Computed values

## free-standing α-Al₂O₃(101̄0) slab (corundum, R3̄c) with 12 cation layers, indexed on a 4.8 × 4.8 × 13.0 Å cell, with 2 NH3 taken up on each face per 62 Å² cell
r²SCAN+rVV10 results
remark: not checked against measurements
surface energy (mean of both faces, relative to the crystal and free NH3 at 0 K): 1.62 J m-2
energy above the bulk α polymorph (corundum, R3̄c) plus free NH₃ at 0 K: 259.1 meV per cation
E_ads per NH₃ on the clean slab (negative if exothermic): -2.000 eV

## freestanding Hf₀.₅Zr₀.₅O₂ membrane with (001) faces and 6 cation layers, derived from the tetragonal P42/nmc polymorph, indexed on a 3.6 × 3.6 × 5.2 Å cell, Hf and Zr in alternate planes, at +3% biaxial strain, bare, held to its symmetry
one-shot HSE06 on r²SCAN+rVV10 orbitals and geometries results
remark: not checked against measurements; keeps its phase only while its symmetry is held
surface energy (mean of both faces, relative to the equally strained crystal): 1.26 J m-2
ΔE vs. unstrained bulk m-phase (P21/c): 597.5 meV per cation

## slab model of the antipolar orthorhombic Pbca HfO₂ (100) surface (free-standing, 6 cation layers), indexed on a 10.0 × 5.2 × 5.0 Å cell, with 1 H2O taken up on each face per 26 Å² cell
HSE06 on r²SCAN+rVV10 geometries results
remark: the same calculation in r2SCAN+rVV10 missed its lab check
surface energy (mean of both faces, relative to the crystal and free H2O at 0 K): 0.84 J m-2
E_ads per H₂O on the clean slab (negative if exothermic): -1.826 eV

## RhAl (Pm-3m), (111) surface, outer planes as cut: Rh/Al/Rh/Al at depths of 0.0/0.9/1.7/2.6 Å
optB88-vdW//rev-vdW-DF2 results
remark: not checked against measurements
surface energy (at mid-range chemical potentials): 2.44 J m-2

## freestanding (100)-oriented cubic Fm-3m ZrO₂ thin film with a thickness of 2 cation layers, bare, held to its symmetry
PBEsol on r²SCAN+rVV10 geometries results
remark: not checked against measurements; keeps its phase only while its symmetry is held
surface energy (mean of both faces): 2.75 J m-2
total energy relative to the bulk m-phase (P21/c): 2356.7 meV per cation
magnitude of the vacuum-level step across the film: 0.00 eV

## cubic NiSi₂ (Fm3̄m), (311) slab, outer planes as cut: Ni/Si/Si/Ni at depths of 0.0/0.4/1.2/1.6 Å
rev-vdW-DF2 results
remark: not checked against measurements; in this method the crystal is unstable against its neighbouring phases
surface energy (at mid-range chemical potentials): 1.79 J m-2
surface energy (Si-poor limit): 1.79 J m-2
surface energy (Si-rich limit): 1.78 J m-2

## orthorhombic Ni₂Si (Pnma), (111) slab, outer planes as cut: Ni/Si/Si/Ni2 at depths of 0.0/0.6/0.8/1.0 Å, axes: 5.0 × 3.7 × 7.0 Å
RPBE//rev-vdW-DF2 results
remark: not checked against measurements
surface energy (at mid-range chemical potentials): 1.71 J m-2

## unsupported (100) thin film of I41/amd anatase TiO₂ with a thickness of 4 metal-atom layers, bare
r²SCAN on r²SCAN+rVV10 geometries results
remark: not checked against measurements
surface energy (mean of both faces): 0.73 J m-2
magnitude of the vacuum-level step across the film: 0.00 eV

## free-standing (100) film of 4 cation layers cut from body-centred tetragonal (P42/mnm) AlN, indexed on a 5.3 × 5.3 × 3.1 Å cell, bare
r²SCAN on r²SCAN+rVV10 geometries results
remark: not checked against measurements
surface energy (mean of both faces): 1.75 J m-2
ΔE vs. bulk WZ (P63mc): 510.1 meV per cation
energy of the crystal that it was cut from relative to the bulk wurtzite (P63mc) phase: 63.7 meV per cation
magnitude of the vacuum-level step across the film: 0.00 eV

## tetragonal WSi₂ (I4/mmm), (211) slab, outer planes as cut: W/Si/Si/W at depths of 0.0/0.5/0.9/1.4 Å, axes: 3.2 × 3.2 × 7.9 Å
rev-vdW-DF2 results
remark: not checked against measurements
surface energy (at mid-range chemical potentials): 3.33 J m-2
surface energy (Si-poor limit): 3.20 J m-2
surface energy (Si-rich limit): 3.45 J m-2

## tetragonal NbAl₃ (I4/mmm), (100) slab, axes: 3.8 × 3.8 × 8.6 Å
RPBE//rev-vdW-DF2 results
remark: not checked against measurements
surface energy: 1.86 J m-2

## tetragonal ZrAl₃ (I4/mmm), (112) slab, outer planes as cut: Al2/Zr/Al/Al2 at depths of 0.0/0.6/0.7/1.3 Å, axes: 4.0 × 4.0 × 17.3 Å
RPBE//rev-vdW-DF2 results
remark: not checked against measurements
surface energy (at mid-range chemical potentials): 1.22 J m-2